Formula, Symmetry, Theory, Remark, "E_mix (ref. BaLiBiTe₃ and SrLiBiTe₃, both P21/m) [meV/atom]"
ordered Ba₀.₅Sr₀.₅LiBiTe₃, "Pm, #6", DFT-LDA, doubtful: it includes the strain energy of another functional's geometry, 2.959